Formula & Space group & System & Method & Remark & Result \\
\hline
chalcopyrite CdGeAs₂ & I4̄2d, no. 122 & -0.75% equibiaxial strain in (001) & DFT (PBEsol) & - & ΔE vs. the undeformed cell 0.751 meV per atom; mean biaxial stress (tension positive) -0.612 GPa \\
ordered HgS₀.₅Te₀.₅ & R3m, no. 160 & - & DFT (PBEsol) & - & density of states within about 0.2 eV of the Fermi energy 0.080 states/eV per atom; VRH shear modulus G 13.24 GPa; Hill Young's modulus EH 36.37 GPa; elastic tensor component C11 69.67 GPa; elastic tensor component C12 36.75 GPa; elastic tensor component C13 34.87 GPa \\
ordered SnZr₀.₅Ti₀.₅O₃ & Pmm2, no. 25 & +1.5% strain applied along the [010] axis & DFT (PBEsol) & - & ΔE vs. the undeformed cell 1.261 meV per atom; axial stress under uniaxial loading (tensile positive) 2.088 GPa \\
GeGa2Sb2Te7 & P3m1 & - & r2SCAN meta-GGA & doubtful: it includes the strain energy of another functional's geometry & formation energy from the elements -0.13 eV/atom \\
ZrS₃ (zirconium sulfide) & P2₁/m, no. 11 & -1% equibiaxial strain in (001) & MACE-MPA-0+D3(BJ) (machine-learned potential) & - & wavenumber of the lowest-lying optical phonon at the Brillouin zone centre (negative if imaginary) 64.80 cm-1 \\
SnF₄ (tin fluoride) & I4/mmm, no. 139 & - & rev-vdW-DF2 & doubtful & harmonic average of the effective mass of holes over crystal directions 3.176 m0 \\
Y₃Ni₁₃B₂ (yttrium nickel boride) & P6/mmm, no. 191 & +1.5% biaxial strain in (0001), no Poisson relaxation & CHGNet 0.3.0 (machine-learned potential) & - & ΔE vs. the undeformed cell 5.721 meV per atom; mean biaxial stress (tension positive) 4.541 GPa \\
Ca₂ZrRuO₆ (calcium zirconium ruthenium oxide) & P4/mmm, no. 123 & - & DFT (PBEsol) & - & magnetization M 0.18 Bohr magnetons per atom \\
HfCrN₂ (hafnium chromium nitride) & P3m1, no. 156 & - & r2SCAN meta-GGA & - & density of states within about 0.2 eV of the Fermi energy 0.512 states/eV per atom; ⟨vF⟩ 3.793 10⁵ m/s; spin polarization around the Fermi energy 19.01 %; largest atomic spin magnetic moment 2.762 μB \\
Ga8Se7S & P3m1 & - & r²SCAN+D3(BJ) & - & calculated E_gap 1.25 eV \\
InAlO3 & C2/m & - & DFT (PBEsol) & - & electron effective mass 0.29 m0 \\
D03 Fe₃Ga & Fm3̄m, no. 225 & - & AM05 & - & calculated E_gap 0.00 eV \\
LiLa₂FeO₆ (lithium lanthanum iron oxide) & R3̄, no. 148 & - & HSE06 hybrid DFT & - & largest atomic spin magnetic moment 2.597 μB \\
Ge2STe & Cm & +2% biaxial strain in the (001) plane & PBE0 & - & calculated direct band gap 1.676 eV \\
PbGeO2 & Cmc21 & - & DFT (PBEsol) & - & volume per atom 15.9 Å^3/atom \\
intermetallic Ti₂WFe₉ & R3m, no. 160 & - & DFT (PBE) & - & largest atomic spin magnetic moment 2.040 μB \\